DFT results

With AM05, we obtain for Ba3Sr3Zn2 in Immm (remark: doubtful: it includes the strain energy of another functional's geometry) an E_mix (ref. Sr3Zn and Ba3Zn, both P4/mmm) of -1.157 meV per atom.